DFT results

(100)-oriented tetragonal AlTaY surface (No. 129), 8.1 Å film / vdW-DF / calculated electronic band gap 0.00 eV
Fe5Pt4Pd (P4/mmm), (110) surface, 3.8 Å film / r²SCAN (remark: doubtful) / spin polarisation near the Fermi level -62.69 %
tetragonal SnInPd2Sr (No. 129) / vdW-DF-C09 / density of electronic states g(E) within roughly 0.2 eV on either side of the Fermi level 0.557 states/eV per atom
orthorhombic CuSiO3 (No. 51) / PBEsol+SOC (remark: not the ground state) / max. atomic spin moment m_s 0.634 μB / maximum on-site orbital magnetic moment (absolute value) 0.064 μB
AgAl (P21/m), neutral O interstitial, 32-atom cell, Ag-rich / GGA-PBEsol / ΔE_f -2.85 eV
RuBiSb (P21/c) / MACE-MPA-0 (machine-learned potential) / volume 23.3 Å3/atom
cubic SnInSb (No. 216) / HSEsol (remark: doubtful) / density of electronic states g(E) within roughly 0.4 eV on either side of the Fermi level 0.250 states/eV per atom
orthorhombic MgCa2S3 (No. 71) / GGA-PBEsol / min. optical phonon freq. at Γ (imag. as negative) 107.8 cm^-1
orthorhombic Sc2SiSe (No. 63) / HSE (remark: doubtful: it includes the strain energy of another functional's geometry) / formation enthalpy -1.37 eV atom⁻¹
(100)-oriented tetragonal ordered Cd0.4Hg0.4Zn0.2S surface (No. 119), 8.1 Å film / Stillinger-Weber (force field) / E_surf 0.85 J/m2
Sc2Ag3 (I4/mmm), Cd substituting for Ag (next to 9 Ag and 5 Sc), 1 in 15 / HSE / substitution energy E_sub 0.08 eV
orthorhombic AlCoRu (No. 63) / GGA-PBEsol / formation enthalpy -0.16 eV atom⁻¹